{"compound": "ordered FeSe0.25Te0.75", "space_group": "P-6m2, #187", "method": "GGA-PBEsol", "total magnetic moment per atom [μB per atom]": 0.78}
{"compound": "VPtS2Se2", "space_group": "C2/m", "method": "r²SCAN", "total magnetic moment per atom [μB per atom]": 0.20}
{"compound": "MgNi3Ir4O12", "space_group": "Im-3", "method": "r²SCAN", "total magnetic moment per atom [μB per atom]": 0.50}
{"compound": "FeCo2Ni", "space_group": "P4/mmm", "system": "+3.6% biaxial strain in the (001) plane", "method": "DFT-LDA", "total magnetic moment per atom [μB per atom]": 1.48}
{"compound": "FeCoNi2", "space_group": "F-43m", "method": "GGA-PBE", "total magnetic moment per atom [μB per atom]": 1.40}
{"compound": "Mn1 Te1", "space_group": "Cmc21, #36", "system": "+1.5% uniaxial strain along [010], other dimensions held", "method": "HSEsol", "total magnetic moment per atom [μB per atom]": 0.00}
{"compound": "α-Cr2O3", "system": "+2.25% uniaxial strain along [11-20]", "method": "HSE", "total magnetic moment per atom [μB per atom]": 0.00}
{"compound": "Mo2 Se8 V1 W1", "space_group": "P-6m2, #187", "method": "GGA-PBE", "total magnetic moment per atom [μB per atom]": 0.07}
{"compound": "Gd1 Tl1 Zn1", "space_group": "P63/mmc, #194", "system": "-0.8% biaxial strain in the (0001) plane", "method": "PBE+U", "total magnetic moment per atom [μB per atom]": 2.48}
{"compound": "Bi1 Mn1 Sc1 Te4", "system": "two-dimensional structure", "method": "GGA-PBE", "total magnetic moment per atom [μB per atom]": 0.71}
{"compound": "Ba1 O8 V4", "space_group": "C2/m, #12", "method": "r²SCAN", "total magnetic moment per atom [μB per atom]": 0.14}
{"compound": "thiospinel FeIn2S4", "method": "r²SCAN", "total magnetic moment per atom [μB per atom]": 0.57}